First-principles data

Formula; Space group; Theory; ΔEf [eV/atom]
Pd2AgH; P-3m1; GGA-PBEsol; -0.1